Simulation summary

gaseous HfCp2(OMe)2⁺, doublet, cation of: bis(cyclopentadienyl)dimethoxohafnium by ωB97X-D3(BJ) -> highest Hirshfeld spin population on one cyclopentadienyl ligand 0.74, sum of Hirshfeld atomic spin populations within each methoxy group 0.03